crystal & space group & system & theory & volume [Å³/atom] \\
\hline
InTl2K3I6 & Cm & - & SevenNet-l3i5 (machine-learned potential) & 45.7 \\
AlGa2InO6 & R-3 & +1.5% biaxial strain in the (0001) plane & GGA-PBEsol & 10.8 \\